First-principles data

SrBaSI2 (space group P1) was studied in PET-OMAD-S+D3(BJ) (machine-learned potential), where its polycrystalline shear modulus in the Voigt-Reuss-Hill approximation equals 10.56 GPa, its Young's modulus E in the Hill approximation equals 27.41 GPa, its max. Γ phonon freq. (computed cell) equals 210.3 cm⁻¹, its formation energy referenced to the R-3m phases of Sr2SI2 and Ba2SI2 equals 6.289 meV per atom and its polycrystalline Poisson's ratio ν (Hill average) equals 0.298.
the lanthanum platinum aluminum silicide LaPtAlSi2 (space group I4mm) was studied in PET-OMAD-S (machine-learned potential), where its polycrystalline shear modulus in the Voigt-Reuss-Hill approximation equals 39.89 GPa, its Young's modulus E in the Hill approximation equals 106.4 GPa, its elastic stiffness c11 equals 148.8 GPa, its elastic stiffness c12 equals 84.60 GPa, its elastic stiffness c13 equals 84.95 GPa and its elastic stiffness c33 equals 156.5 GPa.
Within MACE-MPA-0 (machine-learned potential), intermetallic NiRh7Pd2 (space group C2) is found to have a polycrystalline shear modulus in the Voigt-Reuss-Hill approximation of 106.7 GPa, a Young's modulus E in the Hill approximation of 278.1 GPa, a max. Γ phonon freq. (computed cell) of 222.5 cm⁻¹, a formation energy referenced to the Immm phases of Rh4Pd and Ni4Pd of 11.12 meV per atom, a polycrystalline Poisson's ratio ν (Hill average) of 0.303 and a longitudinal sound velocity v_l (polycrystalline) of 5.694 km/s.
Ba2Ti3Se8 (space group C2/m) was studied in GGA-PBEsol, where its polycrystalline shear modulus in the Voigt-Reuss-Hill approximation equals 9.81 GPa, its Young's modulus E in the Hill approximation equals 27.37 GPa, its polycrystalline Poisson's ratio ν (Hill average) equals 0.395, its longitudinal sound velocity v_l (polycrystalline) equals 3.397 km/s and its isotropic aggregate V_S equals 1.414 km/s.